Calculated properties

According to PET-MAD-S 1.6 (machine-learned potential), SbGa3Se4Te2 (Cm) (+1.6% uniaxial strain parallel to [100]) has an atomic volume of 30.0 Å³ per atom.
At the DFT (PBEsol) level, Sc2Se3 (Fddd) ((001) in-plane biaxial strain of +1%) shows an atomic volume of 23.5 Å³ per atom.
At the MACE-MPA-0 (machine-learned potential) level, Sn2ZnHgSb4 (Fmm2) shows an atomic volume of 34.0 Å³ per atom.
At the TM level, OsBa2P2 (I4/mmm) (pressurized to 4 GPa) shows an atomic volume of 27.3 Å³ per atom.